First-principles data

r2SCAN+rVV10 gives tetragonal K2Ca2SbP (space group P4mm, no. 99) a nearest neighbours (Ca–P) of 2.90 Å, a nearest neighbours (Ca–Sb) of 3.11 Å, a nearest neighbours (K–Sb) of 3.37 Å and a nearest neighbours (K–P) of 3.41 Å. r2SCAN+rVV10 shifted to the HSE06 gap gives cubic Rb2PaI6 (space group Fm-3m, no. 225) an onset of direct absorption at 10 per μm of 5.17 eV, a direct absorption at 589 nm of 0.00 per μm and an efficiency of an ideal solar cell 0.5 μm thick by direct absorption of 0.1 %. HSE06 hybrid DFT predicts that trigonal Cs2HoTmO4 (space group P-3m1, no. 164) (remark: 4f levels left out) has a calculated least direct gap of 4.44 eV. HSE06 hybrid DFT gives rhombohedral Na2TlAgBr6 (space group R3, no. 146) a calculated least direct gap of 1.34 eV, a calculated band gap with spin-orbit coupling of 1.33 eV and a calculated least direct gap with spin-orbit coupling of 1.33 eV. r2SCAN+rVV10 gives monoclinic La4AgTe2Se (space group P2/m, no. 10) a field gradient Vzz (Ag) of -7.77 ×10²¹ V/m², a field gradient's asymmetry (Ag) of 0.42, a field gradient Vzz (Se) of -1.05 ×10²¹ V/m² and a field gradient's asymmetry (Se) of 0.78. r2SCAN shifted to the HSE06 gap predicts that monoclinic NaTlBe2F6 (space group C2/c, no. 15) has a refractive index at 589 nm (at 6° from a) of 1.54, a refractive index at 589 nm (along b) of 1.54 and a refractive index at 589 nm (nearly perpendicular to the ab plane) of 1.55. r2SCAN meta-GGA predicts that CoNi (space group Pnma) has a magnetisation of 1.43 T and a spin polarisation at Fermi level of -60 %. Measurements on CoNi (Fm-3m) find a saturation moment per atom of 1.2 μB (extrapolated to 0 K and infinite field, magnetic induction). HSE06 hybrid DFT gives orthorhombic Ba5PdAu2O (space group Cmc21, no. 36) a calculated band gap of 0.0 eV.